Calculated properties

Within RPBE//rev-vdW-DF2, NH2NH adsorbed on Rh(111) precovered with 1.9 acac per nm² (1.57 nm² cell, acac: acetylacetonate) (remark: the same calculation in rev-vdW-DF2 missed its lab check on clean surfaces) is found to have a formation energy relative to NH3(g) and H2(g) of 1.63 eV.
Within RPBE//rev-vdW-DF2, Al(CH2CHCH2)(N(CH3)2)* on mixed Al/Ni-terminated NiAl(110) (remark: the same calculation in rev-vdW-DF2 missed its lab check) is found to have a formation energy (reference phases: Al(s), CH4(g), NH3(g), H2(g)) of 4.99 eV.
Within DD-PBE0, one absorbed water molecule (undissociated or split into a hydroxyl pair) in an amorphous oxide with cation ratio In:Ga:Zn = 2:1:1 (at a site beside a void where it rests at charge 0 as two hydroxyls, with O bonded to Zn at 2.06 Å, In at 2.11 Å, and O bonded to Ga at 1.85 Å, Zn at 2.04 Å, Fermi level at the conduction band minimum, against water vapour) (remark: a learned potential made the glass; not checked against measurements, and a related check on crystals missed; without dispersion; one site in one model) is found to have a defect formation energy, q = 0 of -1.20 eV.
interstitial F in amorphous In-Ga-Zn oxide (In:Ga:Zn = 1:4:1) (at a site where it rests at charge -1 as a fluoride ion, with F bonded to Ga at 1.91 Å, In at 2.20 Å, Fermi level at the conduction band minimum, against ½F2) was studied in HSE06 (relaxed in HSE06) (remark: a learned potential made the glass; not checked against measurements; one site in one model), where its defect formation energy, q = -1 equals -2.88 eV.